Computed values

At the DFT (r2SCAN) level, Fe5Co4Ge in C2/m shows a ΔEf of -0.18 eV atom⁻¹. According to phonons at Γ and the response to a field (r2SCAN+rVV10), CsInI2 in R-3m (temperature: 600, bands: hse06, carriers: electrons, doping: 19) has a low-frequency dielectric constant used as input to AMSET of 12.4 and an effective POP energy of 11 meV. According to hybrid DFT (HSE06), Sr₃Se₂S in Cc has a calculated energy gap of 3.70 eV. At the DFT (r2SCAN) level, a (110) slab of Cu₂SiTe₃ in Cc (remark: may be polar) shows a surface energy of 0.43 J/m2. At the r2SCAN+U level, α-V2O5 in Pmmn shows a Debye average elastic wave velocity (vm) of 3.34 km/s, a longitudinal sound velocity along the fastest direction of 8.58 km/s, a minimum sound velocity over all directions of 2.14 km/s, a polycrystalline specific acoustic impedance ρv_L of 19.3 MRayl and a κ_min (Cahill, 300 K) of 1.07 W/m-K. At the hybrid DFT (HSE06) level, K₅AuP₂ in P6₃/mmc shows a calculated energy gap of 1.16 eV. According to r2SCAN with independent particles and HSE06's gap, La₃In₂Ga₃O₁₂ in Ia-3d has an Abbe's number of 40.5. At the DFT (r2SCAN) level, BaPdO₃ in Pm-3m shows a ΔEf of -1.48 eV atom⁻¹. According to r2SCAN+rVV10, PdTeICl in P-1 has a lattice thermal conductivity along the a axis at room temperature from the Boltzmann transport equation with r2SCAN of 2.22 W/m-K, a κ_lat,b (300 K, BTE, r2SCAN) of 2.85 W/m-K, a κL along c at room temperature (r2SCAN-BTE) of 1.14 W/m-K, a κ-weighted median phonon MFP (r2SCAN, BTE, 300 K) of 14.5 nm, a r2SCAN-BTE orientationally averaged lattice thermal conductivity at room temperature in the isotopically pure limit of 2.02 W/m-K and a r2SCAN BTE 4ph share of heat-carrying phonon scattering at room temperature of 11.0 %. At the DFT (r2SCAN) level, ordered Ba₀.₇₅Ca₀.₂₅O in R-3c shows a modulus of rigidity of 22 GPa and a Young's modulus (Y) of 59 GPa. According to r2SCAN+DMFT at 600 K with a fixed double counting, ScNi in Pm-3m (remark: with mostly assumed scattering) has a paramagnetic PF (DMFT, 600 K) of 0.0 μW/(cm K²) and an electronic contribution to the thermal conductivity of the paramagnetic phase at 600 K (DMFT) of 82.9 W/m-K. According to hybrid DFT (HSE06), ordered Mg₀.₂Cd₀.₈O in I-4 has a calculated energy gap of 1.63 eV. At the r2SCANh level, monoclinic Li2SnO3 in C2/c shows a static dielectric constant κ of 18.9. According to r2SCAN+rVV10, olivine-type Mg₂SiS₄ has a LTC in the direction of easiest heat flow at room temperature from the phonon Boltzmann equation at the r2SCAN level of 7.27 W/m-K. According to DFT (r2SCAN), ordered ZnTe₀.₇₅Se₀.₂₅ in R3m has a magnetization M of 0.00 Bohr magnetons per atom. At the r2SCAN+U+rVV10 level, Li4CoSbO6 in C2 shows a ΔEf of -1.97 eV atom⁻¹. According to DFT (r2SCAN), the (310) surface of LaPd4Sb2 in P42/mnm has a surface energy of 1.05 J/m2. At the DFT (r2SCAN) level, a (111) slab of Na₂Pd₂Sb in C2/c shows a surface energy of 0.71 J/m2. At the r2SCAN+rVV10 level, Cs₂W₃O₉(TeO₃) in P6₃ shows a modulus of rigidity of 34 GPa and a Young's modulus (Y) of 87 GPa. At the DFT (r2SCAN) level, Mg₂VN₃ in Cmc2₁ shows an electron band mass of 1.46 m_e. According to DFT (r2SCAN), SrCa2Lu6O12 in P-6 has a volume of 13.5 Å³ per atom. According to G₀W₀@r2SCAN, merenskyite (PdTe₂) has a τe at 2 eV (G₀W₀) of 4.0 fs, an electron IMFP at 2 eV (G0W0) of 2.6 nm, an electron IMFP at 5 eV (G0W0) of 2.5 nm, a G0W0 quasiparticle lifetime of holes 2 eV below the Fermi level of 8.6 fs and an inelastic mean free path (IMFP) of 2 eV holes from G₀W₀ of 6.1 nm. At the r2SCAN+rVV10 level, a (01-15) slab of Ta₂Be₃Zn in R-3m shows a surface energy of 2.88 J/m2. At the DFT (r2SCAN) level, a (113) slab of Mn₆RhPt in P4/mmm shows a work function φ of 4.38 eV.